First-principles data

Formula  Symmetry  System  Functional  Remark  Result
Mo3 Nd2 O12  Pbcn  -  hybrid DFT (HSE06)  4f levels left out  calculated band gap E$_g$ 5.47 eV
TmMgAu  P-62m  (11-21) surface  RPBE  on the TmAu side of (11−21), next to Mg and Tm  E$_{ads}$(dissociated H$_2$, adjacent fragments, RPBE) -0.97 eV
Ag2 Mg1 Si1 Te4  I$\bar{4}$  -  G0W0 with spin-orbit coupling  -  calculated band gap E$_g$ 1.80 eV
Ni1 Pr1 Si2  Cmcm  (101)-oriented surface, without spin polarization  DFT (r2SCAN)  -  work function Φ 4.02 eV
ordered Hf$_{0.25}$Ti$_{0.75}$N  Pm$\bar{3}$m  Se$_{i}$ defect  DFT (r2SCAN)  with one N atom pushed out of its site  V(host + one Se atom) − V(host) 24.8 Å^3
Ca1 N3 Ti2  Immm  -  DFT (r2SCAN)  -  E$_{surf}$ for the lowest-energy termination of the most easily formed face in the N-rich limit 1.20 J m⁻²; Φ (lowest-energy face, lowest-energy termination, N-rich limit) 1.96 eV
Cd1 Cu2 O4 Si1  I$\bar{4}$  (101)-oriented surface  DFT (r2SCAN)  perhaps lowered by a distortion  surface energy per unit area 0.24 J m⁻²
Ce1 In1 Rh1  P$\bar{6}$2m  -  DFT (r2SCAN)  -  V/N 22.3 Å³/atom